First-principles data

formula  case  method  remark  distance from the Ba atom to its nearest neighbour, Te (charge -3) [Å]  displacement of the Ba atom from the lattice site (charge -3) [Å]
hexagonal MoTe$_2$  barium-on-molybdenum substitution (Ba$_{Mo}$)  DD-RSH-CAM  this charge state isn't settled  3.09  0.04